DFT results

| Formula | Symmetry | System | Method | Result | observed |
|---|---|---|---|---|---|
| RbKCl2 | P4/mmm | 1 + 1 superlattice | DFT (PBE) | mass per unit volume 2.720 g/cm3; mean nearest-neighbour distance 3.366 Å; unit-cell edge length a 3.905 Å; cell length c 7.825 Å; avg. distance from K to its 8 NNs 3.347 Å; avg. distance from Rb to its 8 NNs 3.422 Å | K0.5Rb0.5Cl (alloy, rock salt, Fm-3m): density 2.434 g/cm³ (300 K, X-ray density) |
| cristobalite-like boron orthophosphate | - | - | DFT (PBEsol) | effective mass of electrons 0.57 m₀ | - |
| K2TeCl6 (potassium hexachlorotellurate(IV)) | Fm-3m | - | PW91 | effective mass of electrons 0.45 m₀ | - |
| Mg2CdZnSe2S2 | Cm | 4/4 superlattice | DFT (r2SCAN) | hole effective mass (harmonic mean over directions) 0.634 m₀ | - |